Computed values

GaAl4Sb5 (space group I-4m2)
functional: TPSS
remark: doubtful: it includes the strain energy of another functional's geometry
energy of formation: -0.12 eV/atom

LuRu2GeSi (space group Fmm2)
functional: r²SCAN+SOC
density of states within about 0.4 eV of the Fermi level: 0.450 states/eV per atom

Ni3In (space group Pm-3m)
functional: PBEsol+SOC
net moment: 0.17 μB/atom

Nb6Al2InC3 (space group Cm)
functional: r2SCAN meta-GGA
density: 7.048 g/cm³
mean distance to the nearest neighbour: 2.363 Å
lattice constant a: 5.394 Å
lattice constant b: 9.343 Å
lattice constant c: 7.351 Å
β of the conventional cell: 104.2 °

Sr2NiCuAs2 (space group P-6m2), lattice parameters set to Sr2NiCuP2 values
functional: HSE06 hybrid DFT
density of states within about 0.2 eV of the Fermi level: 0.174 states/eV per atom

WMnAl (space group I4mm)
functional: MACE-MPA-0 (machine-learned potential)
elastic constant C44: 104.1 GPa
Poisson's ratio (Hill average): 0.332
longitudinal speed of sound in a polycrystal: 5.133 km/s
transverse speed of sound in a polycrystal: 2.576 km/s
elastic Debye temperature: 360.2 K

Mg2Hg2SSe3 (space group P3m1), -2% biaxial strain in the (10-10) plane
functional: HSE06 hybrid DFT
calculated smallest direct gap: 0.921 eV
energy relative to the unstrained cell: 4.966 meV/atom
mean in-plane stress, positive in tension: -1.467 GPa

Al2B3N5 (space group I-4m2), pressurized to 8 GPa
functional: AM05
calculated smallest direct gap: 3.172 eV

AgCo2Al3 (space group P4/mmm)
functional: PET-OMat-S (machine-learned potential)
energy of formation: -0.42 eV/atom

Zr5Ru3 (space group P4/mmm)
functional: r2SCAN meta-GGA
density: 8.473 g/cm³
mean distance to the nearest neighbour: 2.827 Å
lattice constant a: 3.279 Å
lattice constant c: 13.84 Å
mean distance from the Zr site to its first shell of neighbours: 3.089 Å

ZrInSeS (space group R3m)
functional: DFT (PBEsol)
elastic Debye temperature: 236.2 K

K4Pd2S5O (space group Cm)
functional: DFT (PBEsol)
hole mass (harmonic mean over directions): 2.053 m_e
shear modulus (Hill average): 11.38 GPa
Young's modulus (Hill average): 30.92 GPa
highest zone-centre vibration of the computed cell: 362.3 cm⁻¹
energy of mixing from K2PdO3 and K2PdS3 in the C2/m structure: 32.81 meV/atom
Poisson's ratio (Hill average): 0.359